Compound	Symmetry	Case	Method	Remark	Result
Li2NiMn3O8	R-3m	+0.5% biaxial strain in the (0001) plane	LDA+U	not the ground state; doubtful: it includes the strain energy of another functional's geometry	strain energy per atom 2.998 meV atom⁻¹
Ti3NbO8	P2/m	+3% biaxial strain in the (100) plane	rVV10	-	strain energy per atom 16.53 meV atom⁻¹; average in-plane stress (tensile positive) 7.917 GPa